- tetragonal Cu2ZrO5 [I4/mcm]: r²SCAN mean atomic volume 10.3 Å³/atom
- monoclinic HfGeF8 [C2/c]: r2SCAN+rVV10 mean atomic volume 12.2 Å³/atom
- HoTi3Sn [Pmma]: r²SCAN mass per unit volume 6.69 g/cm3, energy above the convex hull of competing phases 22 meV/atom, DOS at the Fermi level 0.68 per eV per atom
- monoclinic Rb4Fe3GaO8 [Cc]: r2SCAN+U mean atomic volume 16.6 Å³/atom